AgZnVO4 [I-4] / hybrid DFT (HSE06) / calculated band gap 3.97 eV
Sn2TiSe5S [Cm] / r²SCAN+D3(BJ) / density 5.335 g/cc / average nearest-neighbor distance 2.598 Å / cell length a 14.01 Å / b 3.713 Å / cell length c 8.809 Å / lattice parameter β (conventional cell) 104.7 °
Rh2Al3 [P-3m1] / DFT-LDA / calculated band gap 0.00 eV
CsRbH2 [P4/mmm], +1.2% biaxial strain parallel to (110) / PET-MAD-S 1.6 (machine-learned potential) / strain energy 0.781 meV/atom / average of the two in-plane principal stresses (tension taken as positive) 0.396 GPa
PtCuAl3 [I4mm] / DFT (PBEsol) / calculated band gap 0.00 eV
Ga3AlP2As2 [Fmm2], +0.5% biaxial strain parallel to (100) / PET-MAD-S 1.6+D3(BJ) (machine-learned potential) / strain energy 0.577 meV/atom / average of the two in-plane principal stresses (tension taken as positive) 0.825 GPa
ScCoC [P42/mmc], ferromagnetic (110) planes stacked antiferromagnetically / r²SCAN-L / electronic density of states near the Fermi level (within about 0.4 eV) 0.530 states/eV per atom
TaMo3SSe7 [Pm] / vdW-DF2 / electronic density of states near the Fermi level (within about 0.4 eV) 0.376 states/eV per atom